SrZn5 [P6/mmm]
functional: isotropic Eliashberg theory in r2SCAN
isotropic Migdal–Eliashberg critical temperature: 0.8 K

cubic NbRh<sub>7</sub> [No. 225]
functional: isotropic Eliashberg theory in PBEsol
isotropic Migdal–Eliashberg critical temperature: 0.4 K

tetragonal Sc<sub>4</sub>AsSe<sub>3</sub> [No. 139]
functional: isotropic Eliashberg theory in r2SCAN
isotropic Migdal–Eliashberg critical temperature: 0.2 K

In3S4 [C2/m]
functional: isotropic Eliashberg theory in r2SCAN
isotropic Migdal–Eliashberg critical temperature: 3.0 K

orthorhombic Sc<sub>4</sub>Ga<sub>3</sub>Ge [No. 44]
functional: isotropic Eliashberg theory in r2SCAN
isotropic Migdal–Eliashberg critical temperature: 0.4 K

Ti6O [P-31c]
functional: isotropic Eliashberg theory in PBEsol
isotropic Migdal–Eliashberg critical temperature: 0.5 K

antiperovskite La<sub>3</sub>InO
functional: isotropic Eliashberg theory in PBEsol
isotropic Migdal–Eliashberg critical temperature: 0.0 K
measured: superconducting temperature = 10 K (perovskite)

fcc Pt
functional: isotropic Eliashberg theory in PBEsol
isotropic Migdal–Eliashberg critical temperature: 0.7 K
measured: superconducting temperature = 0.0019 K (only powdered Pt superconducts)

orthorhombic Na<sub>2</sub>Ba<sub>3</sub>Pd [No. 65]
functional: isotropic Eliashberg theory in r2SCAN
isotropic Migdal–Eliashberg critical temperature: 0.0 K

orthorhombic ZrMoGe [No. 62]
functional: isotropic Eliashberg theory in r2SCAN
isotropic Migdal–Eliashberg critical temperature: 0.0 K

Sc8N5 [R-3m], spin-orbit: if heavy
functional: isotropic Eliashberg theory in r2SCAN
isotropic Migdal–Eliashberg critical temperature: 0.0 K

orthorhombic NbSi [No. 63]
functional: isotropic Eliashberg theory in r2SCAN
isotropic Migdal–Eliashberg critical temperature: 5.7 K